Calculated properties

compound & system & method & energy difference ΔE with respect to the unstrained lattice [meV atom⁻¹] & half-trace of the in-plane stress tensor (compression negative) [GPa] \\
\hline
rocksalt InN & -2.4% isotropic strain within the (001) plane & WC & 15.71 & -8.736 \\